DFT results

crystal, space group, method, remark, result
SnSrS2, Pm, r2SCAN meta-GGA, -, largest principal effective mass of holes 0.15 m_0; splitting between the top two valence bands at the VBM 2.89 eV; closest approach in energy of the next band to the lowest conduction band in the vicinity of the CBM 0.57 eV; minimum splitting between the top two valence bands near the VBM 2.77 eV; mean m* of the heavier charge carrier (r²SCAN) 0.16 m_0
Bi2CaO4, I4/mmm, r2SCAN meta-GGA, or more, largest principal effective mass of holes 50 m_0
AuReO4, C2/c, r2SCAN meta-GGA, -, largest principal effective mass of holes 28.47 m_0; splitting between the top two valence bands at the VBM 0.40 eV; closest approach in energy of the next band to the lowest conduction band in the vicinity of the CBM 0.47 eV; minimum splitting between the top two valence bands near the VBM 0.05 eV; larger of the average electron and hole effective masses 2.98 m_0; ⟨m*⟩(heavier carrier)/⟨m*⟩(lighter carrier) 1.73
Ga2CaP2, P63/mmc, r²SCAN+rVV10, -, largest principal effective mass of holes 0.38 m_0; splitting between the top two valence bands at the VBM 1.46 eV; closest approach in energy of the next band to the lowest conduction band in the vicinity of the CBM 0.00 eV; minimum splitting between the top two valence bands near the VBM 1.36 eV; larger of the average electron and hole effective masses 0.35 m_0; electron–hole directional contrast 25.1